First-principles data

Q: What does r2SCAN+rVV10 give for monoclinic MoVPtWSe8 (P2)?
A: The mean Pt–neighbor distance (6 nearest neighbors) is 2.502 Å and the mean W–neighbor distance (6 nearest neighbors) is 2.555 Å.

Task: estimate the DFT (r2SCAN) result for monoclinic Pd3PtS8 (C2/m).
Answer: mean Pt–neighbor distance (6 nearest neighbors) 2.501 Å and mean Pd–neighbor distance (6 nearest neighbors) 2.521 Å